| Formula | Case | Method | Remark | Result |
|---|---|---|---|---|
| chd* → cyclo[CH₂CHCHCHCHCH]* + H* over molybdenum (110) precovered with 10.7 CO adsorbates per nm² | 1.12 nm² cell, chd: 1,3-cyclohexadiene | harmonic transition-state theory on RPBE//rev-vdW-DF2 | any barrier to entering the layer is left out; may be too fast, as any rise to the separated fragments isn't counted | log10 γ (reaction probability per gas-phase collision with the surface, no blocking by the layer, 300 °C) -36.6 |
| the reaction N2H4* → NH2NH* + H* on Ir(211) precovered with 1.6 (Cp) per nm² | 1.82 nm² cell | harmonic transition-state theory on optB88-vdW//rev-vdW-DF2 | the same calculation in rev-vdW-DF2 missed its lab check on clean surfaces' barriers; any barrier to entering the layer is left out | log10 γ (reaction probability per gas-phase collision with the surface, no blocking by the layer, 300 °C) 0.0 |
| reaction N2H4* → 2 NH2* on Ru(0001) precovered with 1.3 chd per nm² | 1.59 nm² cell, chd: 1,3-cyclohexadiene | harmonic transition-state theory on rev-vdW-DF2 | this method missed its lab check on clean surfaces' barriers; the search may have missed a lower arrangement of the layer; any barrier to entering the layer is left out | log10 γ (reaction probability per gas-phase collision with the surface, no blocking by the layer, 300 °C) 0.0 |
| the reaction Rh(acac)3* → Rh(acac)2* + acac* on Rh(111) precovered with 0.6 acac per nm² | 1.57 nm² cell, acac: acetylacetonate | harmonic transition-state theory on r2SCAN+rVV10//rev-vdW-DF2 | the same calculation in rev-vdW-DF2 missed its lab check on clean surfaces' barriers; any barrier to entering the layer is left out; an earlier saddle may be higher; the slab's lower magnetic state isn't used; may be too fast, as any rise to the separated fragments isn't counted | log10 γ (reaction probability per gas-phase collision with the surface, no blocking by the layer, 300 °C) 0.0 |
| chlorine transfer to the surface (WCl₆* → WCl₅* + Cl*) on tetragonal WSi₂(112) with Si termination and an initial Si adatom density of 14.5 nm⁻² | periodic surface cell of 1.24 square nanometres | harmonic transition-state theory on rev-vdW-DF2 | this method missed its lab check on clean surfaces' barriers; the layer rearranges into a lower form than its reference; the search may have missed a lower arrangement of the layer | log10 of the reactive sticking probability at 300 °C 0.0 |
| reaction ScCp2Cl* → Sc(cyclo[CCHCHCHCH])CpCl* + H* on Al/Sc-terminated Al3Sc(111) precovered with 2.5 (Cp) per nm² | periodic surface cell of 2.03 square nanometres | harmonic transition-state theory on rev-vdW-DF2 | this method missed its lab check on clean surfaces' barriers; the surface itself rearranges; any barrier to entering the layer is left out; may be too fast, as any rise to the separated fragments isn't counted | log10 γ (reaction probability per gas-phase collision with the surface, no blocking by the layer, 300 °C) -6.4 |